Simulation summary

We ran AK13 on AlGaTe3 (Cmc21, no. 36) (remark: doubtful) and found that its electron effective mass m* is 0.38 mₑ.
When C8H10N2O6 (P1) (at 4.5 GPa) is calculated with MS-B86bl (remark: doubtful), the electron effective mass m* is 3.76 mₑ.